Calculated properties

Calculations on BWO (Pca21) with hybrid DFT (HSE06) yield a calculated bandgap energy of 3.4 eV.